{"formula": "Cs2RuIr3SiAs3", "sg": "P1, triclinic", "xc": "r2SCAN", "shear modulus G [GPa]": 34, "modulus of elasticity [GPa]": 84}
{"formula": "HoNi4In", "sg": "F-43m, cubic", "xc": "r2SCAN", "shear modulus G [GPa]": 61, "modulus of elasticity [GPa]": 162}